Calculated properties

With RPBE on r²SCAN geometries, we obtain for La substituted at the Mo position in non-crystalline MoN (mean of the per-site values) (remark: not checked against measurements; a learned potential made the glass; some hops end in hardly any well; only 1 site gave a value; sites were chosen for an easy hop of the host's atom) an E_m (hop into adjacent Mo vacancy) of 0.01 eV and an activation energy offset from molybdenum self-diffusion by vacancy hopping (migration energy difference minus vacancy binding energy) of -2.42 eV.